First-principles data

1. BaMn2Al9 in P6/mmm, Sn substituting for Al (2-fold site), 11.1% Sn: DFT-PBEsol near-Fermi-level density of states (DOS, window half-width ≈ 0.4 eV) 0.495 states/eV per atom, spin polarisation of the electronic states near the Fermi level -31.67 %, total spin moment per cell 2.271 μ_B, largest local spin magnetic moment μ_spin 1.140 μ_B